Al2Fe2SiTe2 (P2_1/m, #11) | r2SCAN | density 5.20 g/cm³ | energy above competing phases 111 meV/atom | cohesive energy 3.98 eV/atom | states at Fermi level 0.20 per eV per atom
SiOF6 (Cm) | r²SCAN+rVV10 | density 2.38 g/cm³ | energy above competing phases 38 meV/atom | cohesive energy 3.75 eV/atom